α-cristobalite SiO2(101) with 4.9 single silanols per nm², band of the antisymmetric Si-C stretch of CH3 bonded to Si (mixed with the motion of the slab's own bonds; rock of CH3 bonded to Si; 2 modes per cell) at the reacting site before the step O-SiMe3* + ZrCl4 → O-ZrCl3* + SiMe3Cl (earlier: SiMe3(NMe2) binds at O-H and loses NMe2 as HNMe2), 1.6 nm² cell by rev-vdW-DF2 (remark: not checked against measurements; less sure, as it couples to atoms that were held) => infrared intensity (per cell, field normal to the surface) 0.1 km/mol
(2×1)-reconstructed Si(100) surface with each dimer capped by one OH and one H and all OH on the same side of the row, band of the antisymmetric Hf-Cl stretch of Cl bonded to Hf (one mode per cell) at the reacting site after the step O-H* + O-HfCl3* → (O)2HfCl2* + HCl (earlier: HfCl4 binds at O-H and loses Cl as HCl), slab model with a cell area of 1.2 nm² by PBEsol (remark: not checked against measurements; the product may have lower forms) => infrared intensity (per cell, field normal to the surface) 15 km/mol
amorphous InGaZnO4 slab bearing 6.9 OH per square nanometer of surface, band of the O-H stretch of hydrogen-bonded OH bonded to two Zn (one mode per cell) at the reacting site after the step O-HfCl3* + H2O → O-HfCl2(OH)* + HCl (earlier: HfCl4 binds at O-H and loses Cl as HCl), slab model with a cell area of 1.2 nm² by rev-vdW-DF2 (remark: not checked against measurements; one small patch, and a learned potential made the glass; other bonds also changed, which the equation doesn't show; the product may have lower forms) => infrared intensity (per cell, field normal to the surface) 31 km/mol
OH-terminated α-Al2O3(0001) with 15.3 bridging OH nm⁻², band of the C-C stretch of CH bonded to two C and Ru (one mode per cell) at the reacting site after the step O-H* + RuCp2 → O-Ru(C5H5)* + CpH, slab model with a cell area of 1.4 nm² by rev-vdW-DF2 (remark: not checked against measurements; the product may have lower forms) => infrared intensity (per cell, field normal to the surface) 20 km/mol